Calculated properties

r2SCAN+rVV10 gives SnPBr in P3m1, No. 156 a ρ of 4.26 g/cm3, a decomposition energy (negative if stable) of 160 meV per atom and an energy of cohesion of 3.12 eV atom⁻¹. r2SCAN+rVV10 predicts that CsBr$_{2}$Cl in Pmc2$_{1}$, No. 26 has a ρ of 3.74 g/cm3, a decomposition energy (negative if stable) of 34 meV per atom and an energy of cohesion of 2.46 eV atom⁻¹. DFT-r2SCAN gives Al$_{3}$BC in P6$_{3}$/mmc, No. 194 a ρ of 2.80 g/cm3, a decomposition energy (negative if stable) of 167 meV per atom, an energy of cohesion of 4.95 eV atom⁻¹ and an electronic DOS g(E$_{F}$) of 0.11 per eV per atom. DFT-r2SCAN predicts that GdMnOsH$_{6}$ (gadolinium manganese osmium hydride) in F-43m, No. 216 has a ρ of 8.15 g/cm3, a decomposition energy (negative if stable) of 41 meV per atom, an energy of cohesion of 3.61 eV atom⁻¹ and an electronic DOS g(E$_{F}$) of 0.24 per eV per atom. DFT-r2SCAN predicts that intermetallic LiScCoSn in F-43m, No. 216 has a ρ of 5.97 g/cm3, an energy of cohesion of 3.80 eV atom⁻¹ and an electronic DOS g(E$_{F}$) of 0.656 per eV per atom. DFT-r2SCAN gives intermetallic MgNiZnSn in F-43m, No. 216 a ρ of 6.86 g/cm3, an energy of cohesion of 2.73 eV atom⁻¹ and an electronic DOS g(E$_{F}$) of 0.368 per eV per atom. DFT-r2SCAN predicts that UTiNb2O10 in Fddd has a ρ of 5.50 g/cm3, a decomposition energy (negative if stable) of -7 meV per atom and an energy of cohesion of 6.77 eV atom⁻¹. DFT-r2SCAN gives NdGaSb$_{2}$ (neodymium gallium antimonide) in I-42d, No. 122 a ρ of 7.07 g/cm3, a decomposition energy (negative if stable) of 70 meV per atom and an electronic DOS g(E$_{F}$) of 0.21 per eV per atom. As measured, NdGaSb2 (tetragonal, I41/amd) has a density of 7.209 g/cm³ (single crystal, calculated from X-ray cell). DFT-r2SCAN predicts that intermetallic Ti$_{2}$Pd$_{3}$Pt$_{3}$ in R-3m, No. 166 has a ρ of 13.94 g/cm3, a decomposition energy (negative if stable) of -14 meV per atom, an energy of cohesion of 5.65 eV atom⁻¹ and an electronic DOS g(E$_{F}$) of 0.24 per eV per atom. r2SCAN+rVV10 gives K$_{2}$F$_{3}$ (potassium fluoride) in I4/mmm, No. 139 a ρ of 2.50 g/cm3, a decomposition energy (negative if stable) of 33 meV per atom and an energy of cohesion of 3.31 eV atom⁻¹. DFT-r2SCAN predicts that LiNbO$_{2}$ (lithium niobium oxide) in P6$_{3}$/mmc, No. 194 has a ρ of 5.75 g/cm3, a decomposition energy (negative if stable) of -116 meV per atom and an energy of cohesion of 6.03 eV atom⁻¹. r2SCAN+rVV10 gives TaNCl in Pmmn, No. 59 a ρ of 7.37 g/cm3, a decomposition energy (negative if stable) of 70 meV per atom, an energy of cohesion of 6.24 eV atom⁻¹ and an electronic DOS g(E$_{F}$) of 0.31 per eV per atom.